Computed values

Formula & Space group & Theory & Shear modulus [GPa] & Young's modulus [GPa] \\
\hline
AlCaFO$_{4}$Si & C2/c, no. 15 & r²SCAN & 83 & 207 \\
Ge$_{6}$Mn$_{5}$Na$_{3}$O$_{20}$ & P-1, no. 2 & r2SCAN+U & 46 & 120 \\
CsAg2BiS3 & P21/c & r2SCAN+rVV10 & 10 & 27 \\
hexagonal AsMn & - & r²SCAN & 45 & 111 \\
La$_{3}$OSc & Pm-3m, no. 221 & r2SCAN+rVV10 & 32 & 82 \\
CaCrF$_{6}$ & R-3, no. 148 & r2SCAN+U & 16 & 33 \\
IrPb$_{8}$Sn$_{7}$Te$_{16}$ & Cm, no. 8 & r2SCAN+rVV10 & 21 & 53 \\
AlHfZn & Cmmm, no. 65 & r²SCAN & 75 & 184 \\
Ce$_{2}$Zn & C2/c, no. 15 & r²SCAN & 24 & 63 \\
Ta$_{2}$Te & P4/nmm, no. 129 & r²SCAN & 21 & 56 \\
Y4MgS2 & Cmcm & PBEsol & 31 & 80 \\
Ca$_{3}$O$_{6}$U & P2$_{1}$/c, no. 14 & r²SCAN & 53 & 137 \\